Relaxed structures from a DFT study of Cr at the Σ13 (31-40)[0001] symmetric tilt grain boundary in hcp Ru

They can include metastable forms and reference structures, such as a clean host or a free molecule. Learned potentials proposed many of the starting structures, and made any amorphous part.

A periodic cell (CrRu143, net moment 0.4 μB), relaxed in r2SCAN with the first 24 atoms held:
144
Lattice="8.5247 0 0 4.2623 9.7498 0 0 0 23.9904" pbc="T T T"
Ru 3.197 2.252 0.565
Ru 7.459 2.252 0.565
Ru 5.328 8.077 0.669
Ru 9.591 8.077 0.669
Ru 7.459 9.561 0.87
Ru 11.722 9.561 0.87
Ru 5.328 5.434 0.982
Ru 9.591 5.434 0.982
Ru 3.197 6.902 1.822
Ru 7.459 6.902 1.822
Ru 5.328 2.799 1.96
Ru 9.591 2.799 1.96
Ru 5.328 7.674 22.031
Ru 9.591 7.674 22.031
Ru 3.197 2.027 22.169
Ru 7.459 2.027 22.169
Ru 1.066 0.559 23.008
Ru 5.328 0.559 23.008
Ru 3.197 4.686 23.12
Ru 7.459 4.686 23.12
Ru 5.328 3.202 23.321
Ru 9.591 3.202 23.321
Ru 3.197 7.127 23.426
Ru 7.459 7.127 23.426
Ru 3.196 4.312 2.222
Ru 7.46 4.312 2.222
Ru 1.066 0.19 2.485
Ru 5.328 0.189 2.485
Ru 3.198 1.635 3.044
Ru 7.46 1.635 3.044
Ru 5.328 7.284 3.239
Ru 9.591 7.284 3.24
Ru 7.46 8.791 3.581
Ru 11.722 8.791 3.581
Ru 5.329 4.68 3.749
Ru 9.591 4.679 3.755
Ru 3.198 6.149 4.327
Ru 7.46 6.149 4.327
Ru 1.066 2.046 4.539
Ru 5.329 2.046 4.538
Ru 3.198 3.549 4.867
Ru 7.46 3.549 4.867
Ru 5.33 9.187 5.083
Ru 9.592 9.187 5.083
Ru 3.197 0.919 5.631
Ru 7.46 0.919 5.631
Ru 5.329 6.554 5.828
Ru 9.591 6.551 5.827
Ru 7.461 8.058 6.183
Ru 11.722 8.058 6.183
Ru 5.33 3.941 6.378
Ru 9.592 3.938 6.385
Ru 3.195 5.421 6.926
Ru 7.462 5.421 6.926
Ru 1.067 1.307 7.146
Ru 5.329 1.31 7.146
Ru 3.196 2.812 7.475
Ru 7.463 2.813 7.475
Ru 5.329 8.461 7.682
Ru 9.592 8.463 7.681
Ru 3.195 0.182 8.263
Ru 7.463 0.182 8.263
Ru 5.329 5.813 8.425
Ru 9.592 5.807 8.435
Ru 7.463 7.322 8.765
Ru 11.722 7.322 8.766
Ru 5.33 3.228 8.965
Ru 9.592 3.223 8.993
Ru 3.192 4.665 9.531
Ru 7.467 4.665 9.53
Ru 1.067 0.54 9.815
Ru 5.33 0.541 9.797
Ru 3.185 2.066 10.06
Ru 7.475 2.066 10.06
Ru 5.33 7.701 10.176
Ru 9.593 7.703 10.176
Ru 7.46 9.178 11.025
Ru 11.722 9.178 11.026
Ru 5.331 5.051 11.125
Ru 9.592 4.961 11.152
Ru 3.191 6.533 11.331
Ru 7.467 6.533 11.331
Ru 5.33 2.608 11.429
Cr 9.592 2.57 11.424
Ru 3.198 1.683 12.649
Ru 7.461 1.684 12.649
Ru 5.33 7.484 12.557
Ru 9.592 7.498 12.553
Ru 1.067 0.195 12.832
Ru 5.33 0.181 12.864
Ru 3.212 4.327 12.959
Ru 7.446 4.327 12.96
Ru 9.592 2.866 13.735
Ru 5.33 2.856 13.812
Ru 3.196 6.955 13.954
Ru 7.464 6.955 13.953
Ru 5.329 5.442 14.214
Ru 9.591 5.437 14.199
Ru 7.457 9.563 14.462
Ru 11.726 9.563 14.462
Ru 5.33 8.119 15.026
Ru 9.592 8.121 15.032
Ru 3.192 2.47 15.211
Ru 7.466 2.47 15.211
Ru 1.066 0.968 15.541
Ru 5.329 0.964 15.56
Ru 3.194 5.066 15.734
Ru 7.464 5.066 15.734
Ru 5.329 3.598 16.311
Ru 9.591 3.598 16.304
Ru 7.46 7.703 16.521
Ru 11.723 7.703 16.521
Ru 5.329 6.199 16.849
Ru 9.591 6.198 16.847
Ru 3.194 0.565 17.057
Ru 7.463 0.565 17.058
Ru 5.329 8.831 17.61
Ru 9.591 8.829 17.612
Ru 3.198 3.192 17.806
Ru 7.46 3.192 17.806
Ru 1.066 1.689 18.16
Ru 5.329 1.688 18.164
Ru 3.198 5.805 18.361
Ru 7.46 5.805 18.361
Ru 5.329 4.321 18.908
Ru 9.592 4.318 18.9
Ru 7.46 8.434 19.125
Ru 11.723 8.434 19.125
Ru 5.329 6.933 19.454
Ru 9.591 6.932 19.454
Ru 3.197 1.282 19.663
Ru 7.461 1.282 19.663
Ru 5.329 9.562 20.244
Ru 9.591 9.562 20.244
Ru 3.197 3.921 20.408
Ru 7.461 3.921 20.409
Ru 1.066 2.416 20.749
Ru 5.329 2.417 20.75
Ru 3.197 6.516 20.945
Ru 7.46 6.516 20.945
Ru 5.328 5.068 21.506
Ru 9.591 5.068 21.505
Ru 7.46 9.189 21.773
Ru 11.722 9.189 21.773

A periodic cell (CrRu143, net moment 0.4 μB), relaxed in r2SCAN with the first 24 atoms held:
144
Lattice="8.5247 0 0 4.2623 9.7498 0 0 0 23.9904" pbc="T T T"
Ru 3.197 2.252 0.565
Ru 7.459 2.252 0.565
Ru 5.328 8.077 0.669
Ru 9.591 8.077 0.669
Ru 7.459 9.561 0.87
Ru 11.722 9.561 0.87
Ru 5.328 5.434 0.982
Ru 9.591 5.434 0.982
Ru 3.197 6.902 1.822
Ru 7.459 6.902 1.822
Ru 5.328 2.799 1.96
Ru 9.591 2.799 1.96
Ru 5.328 7.674 22.031
Ru 9.591 7.674 22.031
Ru 3.197 2.027 22.169
Ru 7.459 2.027 22.169
Ru 1.066 0.559 23.008
Ru 5.328 0.559 23.008
Ru 3.197 4.686 23.12
Ru 7.459 4.686 23.12
Ru 5.328 3.202 23.321
Ru 9.591 3.202 23.321
Ru 3.197 7.127 23.426
Ru 7.459 7.127 23.426
Ru 3.197 4.313 2.218
Ru 7.46 4.313 2.217
Ru 1.066 0.19 2.482
Ru 5.328 0.19 2.487
Ru 3.197 1.637 3.044
Ru 7.461 1.637 3.044
Ru 5.328 7.288 3.24
Ru 9.591 7.287 3.239
Ru 7.459 8.793 3.581
Ru 11.723 8.793 3.581
Ru 5.329 4.684 3.746
Ru 9.591 4.684 3.746
Ru 3.197 6.153 4.325
Ru 7.46 6.153 4.325
Ru 1.066 2.054 4.538
Ru 5.329 2.051 4.535
Ru 3.198 3.555 4.864
Ru 7.46 3.555 4.865
Ru 5.33 9.19 5.082
Ru 9.592 9.188 5.084
Ru 3.199 0.921 5.626
Ru 7.459 0.921 5.626
Ru 5.329 6.557 5.825
Ru 9.591 6.556 5.826
Ru 7.463 8.06 6.184
Ru 11.721 8.06 6.184
Ru 5.33 3.947 6.378
Ru 9.592 3.947 6.379
Ru 3.195 5.431 6.924
Ru 7.462 5.431 6.924
Ru 1.067 1.309 7.138
Ru 5.329 1.308 7.141
Ru 3.199 2.815 7.465
Ru 7.46 2.815 7.465
Ru 5.329 8.466 7.682
Ru 9.592 8.466 7.701
Ru 3.199 0.179 8.259
Ru 7.459 0.179 8.259
Ru 5.33 5.819 8.427
Ru 9.592 5.819 8.44
Ru 7.472 7.335 8.787
Ru 11.712 7.335 8.787
Ru 5.329 3.229 8.956
Ru 9.592 3.228 8.959
Ru 3.2 4.673 9.511
Ru 7.459 4.673 9.511
Ru 5.33 0.523 9.785
Ru 1.068 0.553 9.788
Ru 3.203 2.064 10.037
Ru 7.458 2.064 10.037
Ru 5.33 7.718 10.176
Cr 9.592 7.714 10.159
Ru 7.481 9.166 11.021
Ru 11.702 9.166 11.021
Ru 5.33 5.044 11.123
Ru 9.592 5.07 11.104
Ru 3.213 6.535 11.315
Ru 7.445 6.535 11.314
Ru 5.33 2.611 11.43
Ru 9.593 2.623 11.432
Ru 9.592 7.512 12.485
Ru 5.33 7.5 12.559
Ru 3.197 1.674 12.662
Ru 7.462 1.674 12.662
Ru 1.067 0.188 12.863
Ru 5.33 0.197 12.854
Ru 3.195 4.315 12.973
Ru 7.462 4.315 12.972
Ru 5.329 2.847 13.814
Ru 9.592 2.846 13.816
Ru 3.196 6.957 13.936
Ru 7.465 6.957 13.936
Ru 5.329 5.439 14.201
Ru 9.591 5.446 14.181
Ru 7.463 9.557 14.467
Ru 11.72 9.558 14.467
Ru 5.33 8.11 15.03
Ru 9.592 8.107 15.017
Ru 3.197 2.46 15.228
Ru 7.461 2.46 15.228
Ru 1.067 0.953 15.567
Ru 5.329 0.953 15.565
Ru 3.195 5.069 15.726
Ru 7.463 5.069 15.726
Ru 5.329 3.598 16.312
Ru 9.591 3.598 16.31
Ru 7.461 7.696 16.517
Ru 11.722 7.696 16.517
Ru 5.329 6.195 16.849
Ru 9.591 6.196 16.846
Ru 3.197 0.558 17.066
Ru 7.459 0.558 17.066
Ru 5.329 8.824 17.612
Ru 9.591 8.822 17.603
Ru 3.198 3.192 17.809
Ru 7.46 3.192 17.809
Ru 1.067 1.685 18.167
Ru 5.329 1.684 18.167
Ru 3.197 5.801 18.362
Ru 7.461 5.801 18.362
Ru 5.329 4.318 18.911
Ru 9.592 4.317 18.91
Ru 7.462 8.431 19.123
Ru 11.722 8.431 19.123
Ru 5.329 6.929 19.454
Ru 9.591 6.928 19.453
Ru 3.198 1.28 19.665
Ru 7.46 1.28 19.665
Ru 5.329 9.56 20.244
Ru 9.591 9.561 20.244
Ru 3.198 3.92 20.412
Ru 7.46 3.921 20.412
Ru 1.066 2.415 20.752
Ru 5.329 2.415 20.752
Ru 3.197 6.515 20.946
Ru 7.46 6.515 20.946
Ru 5.328 5.068 21.507
Ru 9.591 5.068 21.507
Ru 7.46 9.188 21.772
Ru 11.722 9.188 21.772

A periodic cell (CrRu143, net moment 0.3 μB), relaxed in r2SCAN with the first 24 atoms held:
144
Lattice="8.5247 0 0 4.2623 9.7498 0 0 0 23.9904" pbc="T T T"
Ru 3.197 2.252 0.565
Ru 7.459 2.252 0.565
Ru 5.328 8.077 0.669
Ru 9.591 8.077 0.669
Ru 7.459 9.561 0.87
Ru 11.722 9.561 0.87
Ru 5.328 5.434 0.982
Ru 9.591 5.434 0.982
Ru 3.197 6.902 1.822
Ru 7.459 6.902 1.822
Ru 5.328 2.799 1.96
Ru 9.591 2.799 1.96
Ru 5.328 7.674 22.031
Ru 9.591 7.674 22.031
Ru 3.197 2.027 22.169
Ru 7.459 2.027 22.169
Ru 1.066 0.559 23.008
Ru 5.328 0.559 23.008
Ru 3.197 4.686 23.12
Ru 7.459 4.686 23.12
Ru 5.328 3.202 23.321
Ru 9.591 3.202 23.321
Ru 3.197 7.127 23.426
Ru 7.459 7.127 23.426
Ru 3.197 4.313 2.218
Ru 7.459 4.313 2.217
Ru 1.065 0.191 2.483
Ru 5.329 0.191 2.483
Ru 3.198 1.637 3.043
Ru 7.46 1.637 3.043
Ru 5.329 7.288 3.238
Ru 9.59 7.288 3.237
Ru 7.46 8.794 3.577
Ru 11.722 8.793 3.583
Ru 5.329 4.684 3.745
Ru 9.591 4.684 3.745
Ru 3.198 6.153 4.323
Ru 7.46 6.153 4.324
Ru 1.066 2.052 4.535
Ru 5.329 2.052 4.535
Ru 3.198 3.554 4.862
Ru 7.46 3.554 4.864
Ru 5.33 9.191 5.08
Ru 9.591 9.191 5.08
Ru 3.197 0.926 5.629
Ru 7.46 0.924 5.627
Ru 5.328 6.558 5.822
Ru 9.592 6.558 5.822
Ru 7.461 8.063 6.178
Ru 11.723 8.062 6.183
Ru 5.329 3.947 6.376
Ru 9.592 3.947 6.376
Ru 3.198 5.434 6.926
Ru 7.46 5.429 6.922
Ru 1.065 1.315 7.141
Ru 5.331 1.315 7.141
Ru 3.198 2.821 7.471
Ru 7.461 2.822 7.468
Ru 5.327 8.469 7.677
Ru 9.594 8.469 7.677
Ru 3.198 0.187 8.257
Ru 7.46 0.182 8.262
Ru 5.328 5.826 8.426
Ru 9.593 5.826 8.426
Ru 7.461 7.332 8.752
Ru 11.723 7.331 8.789
Ru 5.33 3.234 8.959
Ru 9.591 3.234 8.959
Ru 3.199 4.688 9.517
Ru 7.461 4.677 9.521
Ru 1.065 0.554 9.789
Ru 5.332 0.555 9.789
Ru 3.199 2.068 10.038
Ru 7.461 2.068 10.043
Ru 5.348 7.716 10.174
Ru 9.574 7.716 10.174
Ru 7.46 9.203 11.032
Ru 5.312 5.084 11.131
Ru 9.611 5.083 11.13
Ru 11.723 9.176 11.065
Cr 3.198 6.511 11.325
Ru 7.461 6.551 11.329
Ru 5.321 2.629 11.432
Ru 9.601 2.629 11.432
Ru 5.316 7.492 12.55
Ru 9.607 7.492 12.55
Ru 3.198 1.674 12.666
Ru 7.461 1.685 12.662
Ru 1.066 0.198 12.858
Ru 5.331 0.198 12.858
Ru 3.198 4.316 12.966
Ru 7.46 4.32 12.965
Ru 5.331 2.846 13.818
Ru 9.591 2.845 13.818
Ru 3.199 6.947 13.927
Ru 7.461 6.954 13.945
Ru 5.327 5.439 14.197
Ru 9.593 5.439 14.197
Ru 7.46 9.557 14.47
Ru 11.723 9.56 14.463
Ru 5.327 8.109 15.028
Ru 9.594 8.109 15.028
Ru 3.198 2.456 15.233
Ru 7.46 2.458 15.231
Ru 1.065 0.951 15.568
Ru 5.33 0.951 15.568
Ru 3.198 5.064 15.727
Ru 7.46 5.067 15.731
Ru 5.329 3.596 16.314
Ru 9.591 3.596 16.314
Ru 7.46 7.695 16.521
Ru 11.723 7.696 16.518
Ru 5.327 6.194 16.85
Ru 9.593 6.194 16.85
Ru 3.197 0.557 17.067
Ru 7.46 0.556 17.068
Ru 5.329 8.823 17.613
Ru 9.591 8.823 17.613
Ru 3.198 3.19 17.812
Ru 7.46 3.19 17.811
Ru 1.066 1.684 18.169
Ru 5.329 1.684 18.168
Ru 3.198 5.8 18.363
Ru 7.46 5.8 18.363
Ru 5.329 4.317 18.912
Ru 9.592 4.317 18.912
Ru 7.46 8.429 19.127
Ru 11.723 8.429 19.124
Ru 5.329 6.928 19.455
Ru 9.591 6.928 19.455
Ru 3.197 1.279 19.666
Ru 7.46 1.279 19.666
Ru 5.329 9.559 20.244
Ru 9.592 9.559 20.244
Ru 3.198 3.92 20.413
Ru 7.46 3.92 20.413
Ru 1.066 2.414 20.753
Ru 5.329 2.414 20.752
Ru 3.197 6.514 20.947
Ru 7.459 6.514 20.948
Ru 5.328 5.068 21.508
Ru 9.591 5.068 21.508
Ru 7.46 9.189 21.773
Ru 11.722 9.188 21.775

A periodic cell (CrRu143, net moment 0.9 μB), relaxed in r2SCAN with the first 24 atoms held:
144
Lattice="8.5247 0 0 4.2623 9.7498 0 0 0 23.9904" pbc="T T T"
Ru 3.197 2.252 0.565
Ru 7.459 2.252 0.565
Ru 5.328 8.077 0.669
Ru 9.591 8.077 0.669
Ru 7.459 9.561 0.87
Ru 11.722 9.561 0.87
Ru 5.328 5.434 0.982
Ru 9.591 5.434 0.982
Ru 3.197 6.902 1.822
Ru 7.459 6.902 1.822
Ru 5.328 2.799 1.96
Ru 9.591 2.799 1.96
Ru 5.328 7.674 22.031
Ru 9.591 7.674 22.031
Ru 3.197 2.027 22.169
Ru 7.459 2.027 22.169
Ru 1.066 0.559 23.008
Ru 5.328 0.559 23.008
Ru 3.197 4.686 23.12
Ru 7.459 4.686 23.12
Ru 5.328 3.202 23.321
Ru 9.591 3.202 23.321
Ru 3.197 7.127 23.426
Ru 7.459 7.127 23.426
Ru 3.197 4.313 2.214
Ru 7.46 4.313 2.215
Ru 1.067 0.193 2.482
Ru 5.328 0.193 2.482
Ru 3.198 1.642 3.045
Ru 7.46 1.639 3.043
Ru 5.328 7.289 3.236
Ru 9.592 7.29 3.236
Ru 7.46 8.796 3.577
Ru 11.723 8.795 3.578
Ru 5.329 4.686 3.743
Ru 9.592 4.686 3.743
Ru 3.198 6.154 4.324
Ru 7.46 6.155 4.322
Ru 1.066 2.052 4.534
Ru 5.33 2.052 4.534
Ru 3.198 3.556 4.864
Ru 7.46 3.557 4.861
Ru 5.328 9.192 5.078
Ru 9.594 9.192 5.077
Ru 3.198 0.923 5.625
Ru 7.46 0.923 5.627
Ru 5.327 6.559 5.822
Ru 9.593 6.559 5.822
Ru 7.461 8.061 6.173
Ru 11.723 8.057 6.188
Ru 5.33 3.949 6.375
Ru 9.592 3.949 6.375
Ru 3.198 5.441 6.922
Ru 7.46 5.431 6.918
Ru 1.066 1.318 7.137
Ru 5.332 1.318 7.137
Ru 3.199 2.821 7.466
Ru 7.461 2.82 7.467
Ru 5.328 8.463 7.678
Ru 9.593 8.463 7.678
Ru 3.198 0.191 8.257
Ru 7.461 0.18 8.267
Ru 5.323 5.839 8.419
Ru 9.599 5.839 8.419
Ru 7.462 7.337 8.759
Cr 11.725 7.332 8.76
Ru 5.328 3.239 8.954
Ru 9.594 3.239 8.954
Ru 3.199 4.691 9.522
Ru 7.461 4.684 9.518
Ru 1.07 0.564 9.78
Ru 5.329 0.564 9.779
Ru 3.2 2.079 10.037
Ru 7.462 2.08 10.039
Ru 5.318 7.723 10.163
Ru 9.607 7.723 10.162
Ru 7.462 9.201 11.009
Ru 11.724 9.193 10.997
Ru 5.337 5.077 11.124
Ru 9.588 5.077 11.124
Ru 3.199 6.559 11.309
Ru 7.461 6.557 11.316
Ru 5.33 2.629 11.43
Ru 9.595 2.628 11.43
Ru 5.322 7.5 12.555
Ru 9.602 7.5 12.555
Ru 3.199 1.673 12.663
Ru 7.462 1.673 12.661
Ru 1.068 0.19 12.858
Ru 5.331 0.19 12.858
Ru 3.198 4.311 12.96
Ru 7.46 4.317 12.969
Ru 5.331 2.845 13.816
Ru 9.592 2.845 13.816
Ru 7.462 6.949 13.948
Ru 3.2 6.948 13.953
Ru 5.329 5.434 14.204
Ru 9.593 5.434 14.204
Ru 7.461 9.555 14.471
Ru 11.723 9.555 14.473
Ru 5.332 8.11 15.033
Ru 9.591 8.11 15.033
Ru 3.199 2.459 15.23
Ru 7.461 2.459 15.23
Ru 1.067 0.952 15.569
Ru 5.329 0.952 15.569
Ru 3.198 5.062 15.736
Ru 7.461 5.064 15.734
Ru 5.33 3.594 16.315
Ru 9.592 3.595 16.315
Ru 7.461 7.695 16.523
Ru 11.723 7.695 16.521
Ru 5.329 6.193 16.853
Ru 9.591 6.193 16.853
Ru 3.198 0.557 17.069
Ru 7.46 0.556 17.069
Ru 5.329 8.823 17.615
Ru 9.592 8.823 17.615
Ru 3.198 3.189 17.812
Ru 7.461 3.19 17.812
Ru 1.067 1.683 18.17
Ru 5.329 1.683 18.17
Ru 3.198 5.8 18.365
Ru 7.461 5.799 18.366
Ru 5.33 4.316 18.913
Ru 9.592 4.316 18.913
Ru 7.461 8.43 19.128
Ru 11.723 8.43 19.129
Ru 5.329 6.927 19.457
Ru 9.591 6.928 19.457
Ru 3.198 1.279 19.667
Ru 7.46 1.279 19.667
Ru 5.329 9.559 20.246
Ru 9.591 9.559 20.246
Ru 3.198 3.92 20.413
Ru 7.461 3.92 20.414
Ru 1.067 2.414 20.754
Ru 5.329 2.414 20.753
Ru 3.197 6.513 20.948
Ru 7.46 6.514 20.949
Ru 5.329 5.068 21.508
Ru 9.591 5.068 21.508
Ru 7.46 9.188 21.774
Ru 11.722 9.189 21.773

A periodic cell (CrRu143, net moment 0.4 μB), relaxed in r2SCAN with the first 24 atoms held:
144
Lattice="8.5247 0 0 4.2623 9.7498 0 0 0 23.9904" pbc="T T T"
Ru 3.197 2.252 0.565
Ru 7.459 2.252 0.565
Ru 5.328 8.077 0.669
Ru 9.591 8.077 0.669
Ru 7.459 9.561 0.87
Ru 11.722 9.561 0.87
Ru 5.328 5.434 0.982
Ru 9.591 5.434 0.982
Ru 3.197 6.902 1.822
Ru 7.459 6.902 1.822
Ru 5.328 2.799 1.96
Ru 9.591 2.799 1.96
Ru 5.328 7.674 22.031
Ru 9.591 7.674 22.031
Ru 3.197 2.027 22.169
Ru 7.459 2.027 22.169
Ru 1.066 0.559 23.008
Ru 5.328 0.559 23.008
Ru 3.197 4.686 23.12
Ru 7.459 4.686 23.12
Ru 5.328 3.202 23.321
Ru 9.591 3.202 23.321
Ru 3.197 7.127 23.426
Ru 7.459 7.127 23.426
Ru 3.198 4.312 2.217
Ru 7.459 4.312 2.217
Ru 1.066 0.192 2.481
Ru 5.329 0.191 2.482
Ru 3.198 1.637 3.043
Ru 7.46 1.637 3.043
Ru 5.328 7.289 3.24
Ru 9.591 7.287 3.236
Ru 7.46 8.794 3.578
Ru 11.723 8.793 3.578
Ru 5.329 4.683 3.745
Ru 9.591 4.683 3.743
Ru 3.197 6.15 4.322
Ru 7.461 6.15 4.322
Ru 1.066 2.05 4.535
Ru 5.329 2.05 4.535
Ru 3.196 3.552 4.864
Ru 7.462 3.552 4.863
Ru 5.33 9.191 5.082
Ru 9.592 9.189 5.079
Ru 3.196 0.922 5.622
Ru 7.461 0.922 5.622
Ru 5.329 6.55 5.821
Ru 9.591 6.551 5.821
Ru 7.461 8.058 6.176
Ru 11.723 8.058 6.176
Ru 5.33 3.945 6.376
Ru 9.592 3.943 6.391
Ru 3.196 5.422 6.923
Ru 7.461 5.421 6.923
Ru 1.068 1.309 7.148
Ru 5.33 1.305 7.139
Ru 3.192 2.817 7.479
Ru 7.467 2.817 7.478
Ru 5.33 8.461 7.678
Ru 9.592 8.461 7.675
Ru 7.461 0.18 8.25
Ru 3.197 0.18 8.25
Ru 5.33 5.815 8.42
Ru 9.592 5.803 8.421
Ru 7.463 7.323 8.759
Ru 11.721 7.324 8.76
Cr 9.591 3.247 8.938
Ru 5.329 3.224 8.953
Ru 3.192 4.662 9.512
Ru 7.468 4.662 9.512
Ru 5.33 0.545 9.776
Ru 1.067 0.559 9.767
Ru 3.198 2.062 10.022
Ru 7.463 2.063 10.021
Ru 5.33 7.711 10.17
Ru 9.593 7.712 10.172
Ru 7.456 9.185 11.02
Ru 11.728 9.185 11.02
Ru 9.592 5.063 11.124
Ru 5.33 5.069 11.154
Ru 3.198 6.541 11.323
Ru 7.459 6.541 11.323
Ru 5.331 2.62 11.425
Ru 9.593 2.643 11.394
Ru 5.33 7.501 12.557
Ru 9.591 7.498 12.558
Ru 3.193 1.68 12.653
Ru 7.466 1.68 12.653
Ru 1.067 0.199 12.855
Ru 5.33 0.196 12.856
Ru 3.199 4.324 12.978
Ru 7.458 4.324 12.978
Ru 5.329 2.848 13.811
Ru 9.592 2.85 13.802
Ru 3.198 6.954 13.952
Ru 7.461 6.954 13.952
Ru 5.329 5.44 14.207
Ru 9.591 5.44 14.211
Ru 7.46 9.562 14.466
Ru 11.723 9.562 14.466
Ru 5.329 8.114 15.034
Ru 9.592 8.114 15.034
Ru 3.198 2.462 15.224
Ru 7.46 2.462 15.224
Ru 1.066 0.958 15.565
Ru 5.329 0.958 15.565
Ru 3.198 5.066 15.735
Ru 7.459 5.066 15.735
Ru 5.329 3.596 16.312
Ru 9.591 3.594 16.305
Ru 7.46 7.698 16.523
Ru 11.722 7.698 16.523
Ru 5.328 6.197 16.854
Ru 9.591 6.195 16.853
Ru 3.197 0.56 17.067
Ru 7.459 0.56 17.067
Ru 5.329 8.826 17.614
Ru 9.591 8.826 17.615
Ru 3.197 3.192 17.808
Ru 7.461 3.192 17.808
Ru 1.066 1.685 18.168
Ru 5.329 1.686 18.168
Ru 3.198 5.802 18.366
Ru 7.46 5.802 18.366
Ru 5.329 4.318 18.911
Ru 9.592 4.319 18.911
Ru 7.46 8.432 19.128
Ru 11.722 8.432 19.128
Ru 5.329 6.93 19.457
Ru 9.591 6.93 19.457
Ru 3.197 1.281 19.666
Ru 7.46 1.281 19.666
Ru 5.329 9.561 20.245
Ru 9.591 9.561 20.245
Ru 3.198 3.921 20.412
Ru 7.46 3.921 20.412
Ru 1.066 2.415 20.752
Ru 5.328 2.415 20.752
Ru 3.197 6.514 20.948
Ru 7.459 6.514 20.948
Ru 5.328 5.068 21.507
Ru 9.591 5.068 21.507
Ru 7.46 9.189 21.774
Ru 11.722 9.189 21.774

A periodic cell (CrRu143, net moment 0.8 μB), relaxed in r2SCAN with the first 24 atoms held:
144
Lattice="8.5247 0 0 4.2623 9.7498 0 0 0 23.9904" pbc="T T T"
Ru 3.197 2.252 0.565
Ru 7.459 2.252 0.565
Ru 5.328 8.077 0.669
Ru 9.591 8.077 0.669
Ru 7.459 9.561 0.87
Ru 11.722 9.561 0.87
Ru 5.328 5.434 0.982
Ru 9.591 5.434 0.982
Ru 3.197 6.902 1.822
Ru 7.459 6.902 1.822
Ru 5.328 2.799 1.96
Ru 9.591 2.799 1.96
Ru 5.328 7.674 22.031
Ru 9.591 7.674 22.031
Ru 3.197 2.027 22.169
Ru 7.459 2.027 22.169
Ru 1.066 0.559 23.008
Ru 5.328 0.559 23.008
Ru 3.197 4.686 23.12
Ru 7.459 4.686 23.12
Ru 5.328 3.202 23.321
Ru 9.591 3.202 23.321
Ru 3.197 7.127 23.426
Ru 7.459 7.127 23.426
Ru 3.197 4.312 2.222
Ru 7.46 4.313 2.216
Ru 1.066 0.191 2.482
Ru 5.329 0.191 2.482
Ru 3.198 1.637 3.041
Ru 7.46 1.637 3.042
Ru 5.328 7.288 3.237
Ru 9.591 7.288 3.237
Ru 7.46 8.793 3.577
Ru 11.723 8.793 3.578
Ru 5.33 4.684 3.746
Ru 9.591 4.684 3.746
Ru 3.198 6.152 4.324
Ru 7.46 6.155 4.326
Ru 1.067 2.051 4.533
Ru 5.328 2.051 4.533
Ru 3.198 3.554 4.865
Ru 7.46 3.554 4.864
Ru 5.33 9.19 5.078
Ru 9.592 9.19 5.078
Ru 3.198 0.925 5.627
Ru 7.46 0.924 5.625
Ru 5.328 6.553 5.823
Ru 9.592 6.553 5.823
Ru 7.461 8.062 6.179
Ru 11.723 8.063 6.178
Ru 5.328 3.945 6.376
Ru 9.594 3.945 6.376
Ru 3.198 5.426 6.929
Ru 7.46 5.427 6.923
Ru 1.069 1.315 7.14
Ru 5.328 1.315 7.14
Ru 3.198 2.811 7.48
Ru 7.461 2.817 7.463
Ru 5.329 8.464 7.676
Ru 9.592 8.464 7.676
Ru 3.198 0.192 8.245
Ru 7.461 0.181 8.25
Ru 5.329 5.823 8.424
Ru 9.593 5.824 8.423
Ru 7.461 7.332 8.762
Ru 11.724 7.331 8.764
Ru 5.333 3.227 8.962
Ru 9.587 3.227 8.961
Ru 3.199 4.672 9.537
Ru 7.461 4.68 9.525
Ru 1.077 0.568 9.774
Ru 5.321 0.568 9.775
Cr 3.2 2.038 10.032
Ru 7.462 2.07 10.035
Ru 5.337 7.722 10.173
Ru 9.587 7.722 10.173
Ru 7.461 9.198 11.025
Ru 11.724 9.188 11.039
Ru 5.34 5.07 11.135
Ru 9.583 5.07 11.136
Ru 3.198 6.548 11.325
Ru 7.46 6.555 11.33
Ru 5.305 2.61 11.42
Ru 9.62 2.61 11.419
Ru 5.324 7.503 12.559
Ru 9.599 7.503 12.56
Ru 3.199 1.677 12.652
Ru 7.462 1.691 12.651
Ru 1.068 0.208 12.853
Ru 5.331 0.208 12.854
Ru 3.197 4.315 12.95
Ru 7.46 4.335 12.977
Ru 5.329 2.849 13.811
Ru 9.593 2.849 13.81
Ru 3.199 6.952 13.953
Ru 7.461 6.954 13.954
Ru 5.329 5.439 14.206
Ru 9.592 5.439 14.206
Ru 7.461 9.559 14.467
Ru 11.723 9.564 14.463
Ru 5.329 8.113 15.033
Ru 9.593 8.113 15.033
Ru 3.198 2.463 15.228
Ru 7.461 2.462 15.227
Ru 1.067 0.957 15.566
Ru 5.329 0.957 15.566
Ru 3.198 5.065 15.737
Ru 7.46 5.067 15.736
Ru 5.33 3.598 16.314
Ru 9.591 3.598 16.314
Ru 7.461 7.699 16.524
Ru 11.723 7.699 16.523
Ru 5.329 6.197 16.853
Ru 9.591 6.197 16.853
Ru 3.197 0.56 17.067
Ru 7.46 0.559 17.066
Ru 5.329 8.826 17.616
Ru 9.592 8.826 17.616
Ru 3.198 3.191 17.809
Ru 7.46 3.191 17.811
Ru 1.066 1.686 18.168
Ru 5.329 1.686 18.168
Ru 3.198 5.802 18.364
Ru 7.46 5.802 18.365
Ru 5.329 4.317 18.912
Ru 9.592 4.317 18.912
Ru 7.461 8.432 19.128
Ru 11.723 8.432 19.128
Ru 5.329 6.929 19.457
Ru 9.591 6.929 19.457
Ru 3.198 1.281 19.666
Ru 7.46 1.28 19.666
Ru 5.329 9.561 20.246
Ru 9.591 9.561 20.246
Ru 3.198 3.921 20.414
Ru 7.46 3.921 20.413
Ru 1.066 2.415 20.753
Ru 5.328 2.415 20.753
Ru 3.197 6.514 20.948
Ru 7.46 6.514 20.949
Ru 5.329 5.069 21.508
Ru 9.591 5.069 21.509
Ru 7.46 9.189 21.774
Ru 11.722 9.189 21.774
